{"formula": "Mg-Hf-Ni compound MgHf2Ni2", "case": "(100) surface slab, about 7 Å thick (on the ordered crystal's own axes), with Zr for the outermost Hf", "xc": "DFT-HSE06", "DOS within ~0.2 eV of EF [states/eV per atom]": 0.571}
{"formula": "Pt2Al3", "sg": "P-3m1", "case": "(11-20) surface, 8.4 Å film", "xc": "DFT-PBEsol", "DOS within ~0.2 eV of EF [states/eV per atom]": 0.279}
{"formula": "Ag-Al compound Ag6Al", "case": "(101) surface slab, about 9 Å thick ({771} on the underlying cubic axes), with Zn for the outermost Ag", "xc": "DFT-PBEsol", "DOS within ~0.2 eV of EF [states/eV per atom]": 0.322}
{"formula": "Pd-In compound Pd3In", "sg": "Pm-3m", "xc": "HISS", "DOS within ~0.2 eV of EF [states/eV per atom]": 0.363, "mean carrier speed at the Fermi energy [10⁵ m/s]": 6.652}
{"formula": "copper germanide (Cu5Ge)", "sg": "C2/m", "case": "(100) surface plane, 11.4 Å film", "xc": "DFT-r2SCAN", "DOS within ~0.2 eV of EF [states/eV per atom]": 0.298}
{"formula": "Au3Ag3Ga", "sg": "P63/m", "case": "(10-10) surface, 13.1 Å film", "xc": "DFT-PBEsol", "DOS within ~0.2 eV of EF [states/eV per atom]": 0.324}
{"formula": "WSnS2Se2", "sg": "Cm", "xc": "DFT-HSE06", "DOS within ~0.2 eV of EF [states/eV per atom]": 0.247}
{"formula": "Ta-V-Fe compound TaV2Fe3", "sg": "P4/mmm", "xc": "DFT-r2SCAN", "DOS within ~0.2 eV of EF [states/eV per atom]": 0.556}
{"formula": "AuAsTe", "sg": "C2/m", "xc": "DFT-r2SCAN", "DOS within ~0.2 eV of EF [states/eV per atom]": 0.242}
{"formula": "Rh-Ni compound Rh2Ni3", "case": "(001) surface slab, about 13 Å thick ({110} on the underlying cubic axes), with Cu for the outermost Ni", "xc": "DFT-PBEsol", "DOS within ~0.2 eV of EF [states/eV per atom]": 1.567, "spin polarization around the Fermi energy [%]": -2.94, "maximum spin magnetic moment on a single atom [μ_B]": 0.602}
{"formula": "Sr-Mg-Au-Sn compound Sr3Mg2Au3Sn", "sg": "Amm2", "case": "(010) surface plane, 20.2 Å film", "xc": "DFT-HSE06", "DOS within ~0.2 eV of EF [states/eV per atom]": 0.502}
{"formula": "hafnium zirconium carbide (HfZr2C3)", "case": "(10-10) surface slab, about 11 Å thick ({211} on the underlying cubic axes), with Ge for the outermost C", "xc": "DFT-r2SCAN", "DOS within ~0.2 eV of EF [states/eV per atom]": 0.240}